First-principles data

| Compound | Space group | Case | Functional | Remark | Result |
|---|---|---|---|---|---|
| scandium gallium fluoride (Sc2GaF9) | P-3m1, #164 | - | TASK | doubtful | hole mass (harmonic mean over directions) 3.388 m_e |
| SrRhGa3 intermetallic | I4mm, #107 | neutral V_Rh, supercell size: 25 atoms, reference: pure elements | hybrid DFT (HSE06) | doubtful: it includes the strain energy of another functional's geometry | defect formation energy 1.92 eV |
| MgCdHg6S8 | P-42m | Te substituting for S (next to 1 Cd and 3 Hg), 1 in 16 | PBEsol+D3 | doubtful: it includes the strain energy of another functional's geometry | substitution energy 1.07 eV |
| magnesium telluride | R-3m, #166 | neutral F_i, 28-atom supercell, Mg-rich conditions | r2SCAN+rVV10 | doubtful: it includes the strain energy of another functional's geometry | defect formation energy -3.08 eV |
| europium iron phosphide (EuFe2P2) | I4/mmm, #139 | (101) surface plane, 3.5 Å thick film | hybrid DFT (HSE06) | - | density of states within about 0.2 eV of the Fermi level 0.177 states/eV per atom; spin polarisation near the Fermi level 44.27 %; largest spin moment on one atom 6.910 μB |
| rhombohedral Cr2Se3 | R-3 | Co substituting for Cr (site 2 of 3), 25% Co | DFT-LDA | - | density of states within about 0.4 eV of the Fermi level 0.666 states/eV per atom; spin polarisation near the Fermi level 34.83 %; net spin moment of the cell 9.011 μB; largest spin moment on one atom 2.660 μB |
| SnGe6Se3Te4 | Cm | neutral Ge-on-Se antisite (site 1 of 3), 56-atom cell | DFT (PBEsol) | - | calculated gap between filled and empty levels 0.000 eV |
| MnFePtAl3 | I4/mmm | - | DFT (r2SCAN) | doubtful | volume 13.6 Å³/atom |
| CoPt3Ni3 intermetallic | - | (010)-oriented film, approximately 7 Å thick, indexed in the ordered unit cell, with Pd on the outermost Pt sites | HSEsol | - | density of states within about 0.2 eV of the Fermi level 0.324 states/eV per atom; spin polarisation near the Fermi level -14.71 %; largest spin moment on one atom 2.389 μB |
| AuAl intermetallic | P-31m, #162 | Sn_Al, 1/18 substitution | DFT (r2SCAN) | - | substitution energy 1.15 eV |
| magnesium lead selenide (MgPb4Se5) | C2/m, #12 | - | r2SCAN0 | - | calculated widest gap near the Fermi level 1.482 eV; calculated gap between filled and empty levels 1.482 eV |
| RuCo5Cu2 intermetallic | P-6m2, #187 | Mn_Co (site 2 of 3), 5% Mn doping | DFT (PBEsol) | - | density of states within about 0.4 eV of the Fermi level 1.103 states/eV per atom; spin polarisation near the Fermi level -25.35 %; net spin moment of the cell 32.52 μB; largest spin moment on one atom 2.557 μB |
| AgCu2PS4 | Pmn21, #31 | Co_Ag, 1/4 substitution | HSE12s | - | calculated widest gap near the Fermi level 1.976 eV; calculated gap between filled and empty levels 1.976 eV; net spin moment of the cell 2 μB; largest spin moment on one atom 1.905 μB |
| sodium rhodium selenide (NaRhSe2) | R-3m, #166 | - | hybrid DFT (HSE06) | - | lattice constant a 3.757 Å; lattice constant c 19.93 Å; density 5.802 g/cm³; mean distance to the nearest neighbour 2.628 Å; mean distance from Rh to its 6 nearest neighbours 2.505 Å |
| Sc3Au2Ga4 intermetallic | C2/m, #12 | Si_Ga (next to 1 Au and 2 Ga), 1/16 substitution | DFT (r2SCAN) | - | substitution energy 0.27 eV |
| hafnium indium nitride (Hf2InN) | P63/mmc, #194 | neutral In_i, supercell size: 32 atoms, reference: pure elements | PET-OMAD-S (machine-learned potential) | - | defect formation energy 4.72 eV |
| In4Sn intermetallic | P4/nbm, #125 | - | DFT-LDA | - | calculated band gap 0.00 eV |
| Pt5Al intermetallic | C2/m, #12 | (100) surface plane, 5.7 Å thick film | BEEF-vdW | - | work function 5.56 eV |
| Rh3Zn2Al intermetallic | Cmmm, #65 | - | optB88-vdW | doubtful: it includes the strain energy of another functional's geometry | energy of formation -0.68 eV/atom |
| sodium iodate | Pnma, #62 | - | HSEsol | - | calculated smallest direct gap 5.450 eV |
| Pt2Ga2Al intermetallic | P-3m1, #164 | (10-10) surface plane, 11.0 Å thick film | MS-PBEl | - | work function 4.76 eV |
| tantalum niobium tungsten carbide (TaNb2WC4) | R3m, #160 | (11-20) surface plane, 6.3 Å thick film | hybrid DFT (HSE06) | - | calculated band gap 0.00 eV |
| ordered YTa0.5Nb0.5Si | P-4m2, #115 | neutral H_i, supercell size: 24 atoms, reference: pure elements | r2SCAN+SOC | doubtful: it includes the strain energy of another functional's geometry | defect formation energy -1.05 eV |
| ordered AgAl0.5Ga0.5S0.5Te1.5 | P1, #1 | - | DFT (PBEsol) | doubtful: two programs disagree under PBEsol | highest zone-centre vibration of the computed cell 390.3 cm⁻¹ |